First-principles data

Within SCAN, Ga$_{2}$Cr$_{3}$Nb$_{3}$ (R32) (remark: doubtful: it includes the strain energy of another functional's geometry) is found to have an energy of mixing from Cr3Ga and Nb3Ga in the Pm-3n structure of 85.81 meV/atom.
GaCr$_{2}$Nb (Ama2) was studied in DFT-PBEsol (remark: doubtful), where its energy of mixing from Cr3Ga and Nb3Ga in the Pm-3n structure equals 75.06 meV/atom.